Calculated properties

Calculations on the band of the umbrella of CH3 bonded to Si (3 modes per cell) at the reacting site after the step SiMe3(NMe2) → SiMe3* + NMe2* on bare α-quartz SiO2(0001), closed by siloxane bridges (1.4 nm² cell) with DFT (PBEsol) (remark: not checked against measurements; the product may have lower forms) yield an out-of-plane IR intensity per cell of 19 km/mol.

Calculations on a Ga atom (bonded to 5 O; 3.53 Å from the defect) at interstitial H (charge -1; as a hydroxyl; nearest metals Ga at 2.3 Å, Zn at 2.5 Å, In at 2.6 Å, In at 2.8 Å and Zn at 2.8 Å) in amorphous In-Ga-Zn-O (In:Ga:Zn = 3:1:2) with DFT (r2SCAN) (remark: such values missed their lab check; a learned potential made the glass; it may ionize in a larger cell; metals trap two of the electrons, and in HSE06 such forms are almost never as stable as charge +1; the sign means little, as η is near 1) yield a gallium-71 quadrupolar coupling C_Q of -9.7 MHz and an asymmetry ηQ of the quadrupole coupling tensor of 0.94.

With rev-vdW-DF2, we obtain for Hf(NH3)F2(a) → Hf(NH3)F(a) + F(a) on HfN(100)-Hf/N a TS Hf···F distance (bond cleavage) of 3.58 angstrom, an imaginary frequency of the transition state (magnitude, rigid slab) of 63 cm⁻¹, a total net Bader charge of the adsorbed species in the TS geometry of -0.57 e and a ZPE correction to Ea,fwd of -0.01 eV.

With LAK on r2SCAN geometries, we obtain for an O atom (bonded to 2 In and 1 Zn; 3.79 Å from the defect) at interstitial H (charge +1; as a hydroxyl; nearest metals Ga at 2.5 Å, In at 2.6 Å, In at 2.6 Å, In at 2.9 Å and In at 3.1 Å) in amorphous In-Ga-Zn-O (In:Ga:Zn = 5:1:3) (remark: such values missed their lab check; a learned potential made the glass) a ¹⁷O C_Q of 3.18 MHz.